We ran PBE0-D3(BJ)//ωB97X-D3(BJ) on gaseous GaCl (name: gallium monochloride) and found that its vertical ionization energy is 9.89 eV.

We ran harmonic transition-state theory on r²SCAN+rVV10//rev-vdW-DF2 on the reaction Rh(acac)3* + H* → Rh(acac)2* + Hacac* on Rh(111) precovered with 5.1 H per nm² (1.57 nm² cell, Hacac: acetylacetone (enol), acac: acetylacetonate) (remark: the same calculation in rev-vdW-DF2 missed its lab check on clean surfaces' barriers; the energy of spin polarization is rev-vdW-DF2's; the barrier may be too low, as DFT didn't follow the whole path; DFT didn't follow the whole path; the slab's lower magnetic state isn't used; may be too fast, as any rise to the separated fragments isn't counted) and found that its log10 of the forward rate constant in s⁻¹ (200 °C, per site at unit coverages) is -5.3, its log10 of the forward rate constant in s⁻¹ (300 °C, per site at unit coverages) is -2.0 and its log10 of the forward rate constant in s⁻¹ (400 °C, per site at unit coverages) is 0.4.

We ran rev-vdW-DF2//r²SCAN+rVV10 on SiH2I2* on β-Ga2O3(010) fluorinated with 2.9 on-top and 8.7 bridging F per nm² (coverage 0.73 per nm², reacted: split into SiH2FI (with F from the surface, on Ga) and I (on Ga), 1 I-Si bond opened) (remark: not checked against measurements; the surface is metastable, as it has a lower form; other products may be lower) and found that its reactive adsorption energy from the gas (negative if exothermic) is -1.85 eV.

When charge-compensated Sr-doped tetragonal Hf0.5Zr0.5O2 (P42/nmc) with Sr on 3.12% of cation sites and vacancies on 1.56% of O sites (in-plane lattice fixed to the polar phase's (111) plane at -1% biaxial strain, most stable orientation of this phase, one Zr16Hf15SrO63 special quasirandom structure) is calculated with DFT (PBEsol) (remark: not checked against measurements; the tetragonal cell is distorted, and is tetragonal only on average), the shortest edge of the pseudocubic cell is 5.094 Å, the middle edge of the pseudocubic cell is 5.103 Å and the longest edge of the pseudocubic cell is 5.149 Å.

We ran scalar-relativistic r²SCAN on a single gas-phase pair of neutral Mg and Si atoms (for the lowest-energy unrestricted determinant found) (remark: spin-contaminated, so the true ground state's may differ) and found that its net number of unpaired spins (0.35 Å apart) is 0.00, its net number of unpaired spins (0.4 Å apart) is 0.00, its net number of unpaired spins (0.45 Å apart) is 0.00, its net number of unpaired spins (0.5 Å apart) is 0.00, its net number of unpaired spins (2.2 Å apart) is 2 and its net number of unpaired spins (2.4 Å apart) is 2.

When LuNi (Pnma) (crystal structure from r²SCAN, cell edges b, c, a in order of increasing length) is calculated with r²SCAN + Boltzmann transport with a constant mean free path (remark: this method missed its lab check; a component's sign depends on the scattering that is assumed; the bands' parts of the mean Hall coefficient nearly cancel, so unequal scattering could change even its sign; so anisotropic that a polycrystal's value can lie far from the mean), the ordinary weak-field Hall coefficient at 295 K (negative if electron-like) (field along a) is -0.221 ×10⁻¹⁰ m³/C, the ordinary weak-field Hall coefficient at 295 K (negative if electron-like) (field along b) is 0.291 ×10⁻¹⁰ m³/C, the ordinary weak-field Hall coefficient at 295 K (negative if electron-like) (field along c) is 1.40 ×10⁻¹⁰ m³/C and the ordinary weak-field Hall coefficient at 295 K (negative if electron-like) (averaged over directions) is 0.490 ×10⁻¹⁰ m³/C.

When a C atom (bonded to 2 H, C and Ru; one of 2 alike) of intact adsorbed tricarbonyl(2,3-dimethylbutadiene)ruthenium on Ru(0001), with a quarter layer of O in hcp hollows (2×2) (coverage 0.99 per nm²) is calculated with r²SCAN+rVV10 (remark: at best metastable, as a reacted form is lower), the bond length C-H is 1.08 Å, the bond length C-C is 1.43 Å, the bond length C-Ru is 2.20 Å and the height above the adsorbate-free surface's top heavy atom is 2.9 Å.

We ran RPBE-D3//r²SCAN+rVV10 on trimethylaluminum on Si(100)(2×1) with each dimer atom capped by one F (adsorbed without dissociation, 0.85/nm²) (remark: not checked against measurements; counts from the monomer, though the vapour can be largely dimers; at best metastable, as a reacted form is lower in r2SCAN+rVV10) and found that its adsorption energy (negative if bound) is -0.28 eV.

When a C atom (in a molecule with no bond to the surface; bonded to H, 2 C and Hf; one of 8 alike) of intact adsorbed Hf(MeCp)2Me(OMe) on amorphous SiO2 with a surface OH density of 4.1 nm⁻² (adsorbate coverage of 0.69 per nm²) is calculated with r²SCAN on r²SCAN+rVV10 geometries (remark: one small patch, and a learned potential made the glass; the surface is metastable, as it has a lower form), the Bader charge of C (ground state) is -0.09 e, the Bader charge of C (with the core hole, counting its charge) is -1.28 e, the adsorbate's gain of Bader electrons with the core hole (which overstates the charge transfer) is 0.06 and the range of the initial-state C 1s shifts over the like atoms (highest less lowest) is 0.22 eV.

We ran DFT (r2SCAN) on a vacant Zn site neighboring Al on the Zn site in ZnO (in the lowest-energy configuration along its migration path) (remark: a rival form or path lies close; not checked against measurements) and found that its relaxation volume (charge -1, Fermi level at the valence band top) is -4.0 Å³ and its relaxation volume (charge -1, Fermi level at the conduction band bottom) is -5.6 Å³.

We ran rev-vdW-DF2 on cyclo[CH2CH2CH2CHCHCH] adsorbed on Si-terminated Mo3Si(110) and found that its shortest bond from adsorbate C to surface Mo is 2.66 Å, its shortest bond from adsorbate C to surface Si is 1.95 Å and its longest C-C bond length within the adsorbate is 1.53 Å.

We ran r²SCAN+rVV10 on rev-vdW-DF2 geometries on an ordered monolayer of the carboxylic acid C12H24O2 (R-COOH → RCOO* + ½ H2, R = undecyl) on clean Co(0001) single-crystal surface (remark: not checked against measurements; a small difference, which magnifies errors) and found that its reaction energy per added molecule (on going from 3.81 to 4.76 per nm², negative if favourable) is -2.1 eV and its reaction energy per added molecule (on going from 4.76 to 5.44 per nm², negative if favourable) is -1.8 eV.

When the reaction [C4H10O3P]H* + Hf(OtBu)4 → [C4H10O3P]Hf(OtBu)3* + tBuOH (Hf(OtBu)4 = tetrakis(tert-butoxo)hafnium) at a full inhibitor layer of butylphosphonic acid (bound by BuPO3H2 + OH* → PC4H10O3* + H2O; 3.3 per nm²) on OH-terminated amorphous HfO2 (6.7 OH nm⁻²) (at a gas pressure of 10 Pa, in a 1.19 nm² simulation cell) is calculated with transition-state theory on HSE06-D3(BJ)//r²SCAN+rVV10 (remark: not checked against measurements; crowded by its periodic images; one patch of a glass that a learned potential made; with estimated vibrations), the log10 of the net rate per site in s⁻¹, ignoring competing reactions (150 °C) is -12.7, the log10 of the net rate per site in s⁻¹, ignoring competing reactions (250 °C) is -11.6 and the log10 of the net rate per site in s⁻¹, ignoring competing reactions (350 °C) is -10.8.

We ran LAK on r²SCAN geometries on an In atom (bonded to 6 O; to 5 O without the defect; 2.81 Å from the defect) at interstitial H (charge -1; as a hydroxyl; nearest metals In at 2.5 Å, In at 2.5 Å, In at 2.8 Å, Zn at 2.8 Å and In at 3.0 Å) in amorphous phase of InGaZnO4 (270 K/ps quench) (remark: such values missed their lab check, which had only other elements; a learned potential made the glass; metals trap two of the electrons, and in HSE06 such forms are almost never as stable as charge +1) and found that its quadrupole coupling C_Q of ¹¹⁵In is 206 MHz.

We ran rev-vdW-DF2 on AlMe3 adsorbed on bare β-Mo2N(001) (adsorbed without dissociation, 0.69/nm²) (remark: the same calculation in r2SCAN+rVV10 missed its lab check; the surface is metastable, as it has a lower form) and found that its adsorption energy (against half a free Al2Me6 molecule) is -1.85 eV.

We ran LAK with a full core hole on r²SCAN geometries on an O atom (of a hydroxyl; neighbours In at 2.13 Å (which has 5 O), In at 2.25 Å (6 O), In at 2.53 Å (6 O); H at 0.978 Å; 0.98 Å from the defect) at interstitial H (charge +1; as a hydroxyl; nearest metals In at 2.4 Å, In at 2.6 Å, In at 2.7 Å, Zn at 2.7 Å and In at 3.1 Å) in amorphous In-Ga-Zn-O (In:Ga:Zn = 4:1:1) (broadened by 1 eV, energy scale aligned to the experimental peak of ZnO) (remark: such values missed their lab check; a learned potential made the glass) and found that its onset of the O K-edge absorption (where the cross-section reaches 0.25 Mb) is 533.19 eV, its centroid of the O K-edge absorption (over 528 to 548 eV) is 539.19 eV, its peak energy of the O K-edge absorption (1st of 2 peaks) is 535.0 eV and its peak energy of the O K-edge absorption (2nd of 2 peaks) is 538.4 eV.

When a vacancy of La in hexagonal La2O3 (P-3m1) (net spin 1 μB at charge 0 and 0 μB at charge -1, in a metastable form at charge -1) is calculated with DFT (r2SCAN) (remark: the same atoms are lower as another defect; the host also self-traps holes; from an extrapolated curve; such barriers missed their lab check, and real ones can be far lower), the classical capture barrier from the configuration-coordinate curves (hole capture at charge -1) is 0.06 eV and the Marcus capture barrier (hole capture at charge -1) is 0.09 eV.

When Si on the F site in fluorite CaF2 is calculated with hybrid DFT (HSE06), the distance from the Si atom to its nearest neighbour, F (charge +5) is 1.67 Å, the displacement of the Si atom from the lattice site (charge +5) is 1.73 Å, the distance from the Si atom to its nearest neighbour, F (charge +3) is 1.71 Å, the displacement of the Si atom from the lattice site (charge +3) is 2.09 Å, the distance from the Si atom to its nearest neighbour, F (charge +2) is 1.76 Å and the displacement of the Si atom from the lattice site (charge +2) is 1.82 Å.

We ran r²SCAN+rVV10 on tetragonal (P42/nmc) Hf0.5Zr0.5O2 with Y on 6.25% of the cation sites and compensating vacancies on 1.56% of the O sites (clamped to the polar phase's (111) plane at -3% biaxial strain, in its own lowest orientation, one quasi-random Hf15Zr15Y2O63 cell) (remark: the tetragonal cell is distorted, and is tetragonal only on average) and found that its volume per cation site is 34.42 Å³ and its mean in-plane stress (positive if tensile) is -1.8 GPa.

When hexagonal wurtzite Al0.75Sc0.25N having Ca on 6.25% of its cation sites and compensating vacancies on 2.08% of its N sites (fully relaxed, one Al33Sc12Ca3N47 SQS, lowest unconstrained polarization switching pathway found for 48 f.u.) is calculated with DFT-LDA (remark: not checked against measurements), the switching barrier is 64.7 meV per formula unit.

When a Ga atom (neighbours O at 1.83, 1.88 and 1.90 Å; H at 1.56 Å; nearest metal Zn at 2.95 Å; 1.56 Å from the defect) at an O vacancy holding two H (charge +2; as one H on metal and a hydroxyl; the missing O was bonded to 2 Ga and 2 Zn; nearest metals Ga at 1.8 Å, Zn at 2.6 Å, Zn at 2.9 Å, Ga at 3.0 Å and Zn at 3.1 Å) in amorphous ternary oxide containing gallium and zinc in a mole ratio of 1 to 1 is calculated with LAK on r²SCAN geometries (remark: such values missed their lab check; a learned potential made the glass), the quadrupole coupling C_Q of ⁷¹Ga is -25.8 MHz and the field-gradient asymmetry η is 0.08.

When a Ga atom (bonded to 5 O; 2.55 Å from the defect) at interstitial H (charge +1; as a hydroxyl; nearest metals Ga at 2.4 Å, Zn at 2.5 Å, Ga at 2.5 Å, Ga at 2.8 Å and In at 2.9 Å) in amorphous In-Ga-Zn-O (In:Ga:Zn = 2:2:1) is calculated with HSE06 on r²SCAN geometries (remark: such values missed their lab check; a learned potential made the glass; includes a lasting rearrangement of the glass), the quadrupole coupling C_Q of ⁷¹Ga is 16.0 MHz.

When the reaction Al(N(CH3)2)2(Cp)* → Al(N(CH3)2)(Cp)* + N(CH3)2* on Al-terminated θ-CuAl2(001) is calculated with harmonic transition-state theory on rev-vdW-DF2 (remark: this method missed its lab check on barriers), the log10 of the forward rate constant in s⁻¹ (200 °C) is 6.9, the log10 of the forward rate constant in s⁻¹ (300 °C) is 8.0, the log10 of the forward rate constant in s⁻¹ (400 °C) is 8.9, the log10 of the backward rate constant in s⁻¹ (300 °C, per site at unit coverages) is 6.2 and the log10 of the reaction probability per collision from the gas (300 °C) is 0.0.

We ran r²SCAN with spin–orbit coupling + Boltzmann transport with a constant relaxation time on Zr5ZnSn3 (P6_3/mcm) (DFT-r2SCAN optimised crystal structure) (remark: the same calculation in r2SCAN missed its lab check on Hall coefficients for a constant mean free path; so anisotropic that a polycrystal's value can lie far from the mean) and found that its ordinary weak-field Hall coefficient at 295 K (negative if electron-like) (field along a) is -2.75 ×10⁻¹⁰ m³/C, its ordinary weak-field Hall coefficient at 295 K (negative if electron-like) (field along c) is 11.9 ×10⁻¹⁰ m³/C and its ordinary weak-field Hall coefficient at 295 K (negative if electron-like) (averaged over directions) is 2.14 ×10⁻¹⁰ m³/C.

We ran HSE06 on r²SCAN geometries on an In atom (neighbours O at 2.04, 2.15, 2.16, 2.23 and 2.38 Å; nearest metal Zn at 3.08 Å; 2.85 Å from the defect) at interstitial H (charge +1; as a hydroxyl; nearest metals In at 2.5 Å, Zn at 2.5 Å, Zn at 2.5 Å, Zn at 2.7 Å and In at 2.8 Å) in amorphous In-Ga-Zn-O (In:Ga:Zn = 1:1:4) (remark: such values missed their lab check, which had only other elements; a learned potential made the glass; includes a lasting rearrangement of the glass) and found that its quadrupole coupling C_Q of ¹¹⁵In is 379 MHz and its field-gradient asymmetry η is 0.47.

When the decomposition SiFI* → SiF* + I* over Si-terminated IrSi(011), indexed with b < a < c is calculated with rev-vdW-DF2 (remark: not checked against measurements), the reaction energy (each species adsorbed separately) is 0.11 eV.

When an O atom (bonded to 2 In and 1 Ga at 1.85 to 2.14 Å) in amorphous In-Ga oxide (In:Ga = 3:1) (defect-free, quenched sample 2) is calculated with LAK on r²SCAN geometries (remark: such values missed their lab check; a learned potential made the glass), the quadrupole coupling C_Q of ¹⁷O is 3.46 MHz.

We ran rev-vdW-DF2 on AlH(CH3)I* → AlH(CH3)* + I* on the Al-terminated Al3Ti(110) surface (remark: this method missed its lab check) and found that its activation barrier from the adsorbed reactant is 0.07 eV and its energy of the transition state relative to the gas-phase reactant is -1.86 eV.

We ran rev-vdW-DF2 on Al(N(CH3)2)F/IrAl(110) (Al/Ir termination) and found that its net Bader charge on the adsorbate is 0.49 e, its work function change on adsorption (one adsorbate per 1.02 nm²) is -0.19 eV and its highest harmonic wavenumber of the adsorbate is 2986 cm-1.

We ran rev-vdW-DF2//r²SCAN+rVV10 on the removal of one surface atom as TaCl(g) on initially bare cubic TaN(100), after adsorbing 2.6 Cl per nm² (0.77 nm² cell) (remark: not checked against measurements; an upper bound; the starting surface has a lower form) and found that its removal energy (at the easiest site found, with any ligands taken from the surface) is 8.67 eV.

When the gas-phase abstraction Pt(CH3)2(CO)2 + H → Pt(CH2)(CH3)(CO)2 + H2 is calculated with ωB97M-V//ωB97X-D3(BJ) (remark: this method missed its lab check on activation energies), the activation enthalpy at 298 K (from separated reactants, doublet path) is 29.0 kJ/mol.

We ran one-shot HSE06 on r²SCAN+rVV10 orbitals and geometries on a free-standing (011) slab of polar orthorhombic (Pca21) ZrO2 with 8 cation layers (polar axis: c, surface substitution: one O by 2 F, substitutions per face: 3, cell area: 38 Å²) (remark: not checked against measurements; the k-mesh can miss a band edge) and found that its electron affinity (from the bulk band edge, polarization's positive face) is 3.31 eV and its electron affinity (from the bulk band edge, polarization's negative face) is 5.04 eV.